DFT results

indium gallium nitride (In₄GaN₅) (space group I4/m) | PBEsol | cell volume per atom 12.0 Å3/atom
Zr2Ru3NiSi2Ge (space group Amm2) | r²SCAN | cell volume per atom 15.1 Å3/atom
ytterbium fluoride (YbF₃), (010)-cut slab, about 10 Å thick, with H for the outermost F | HSE06 (remark: doubtful: this k-mesh is coarse for a metal) | vacuum work function 6.83 eV
platinum palladium nickel germanide (Pt₄PdNi₃Ge₈) (space group Cm), Co incorporated on the Ni sublattice (site 3 of 3), 1 in 6 | PBEsol | near-Fermi-level density of states (DOS, window half-width ≈ 0.4 eV) 0.292 states/eV per atom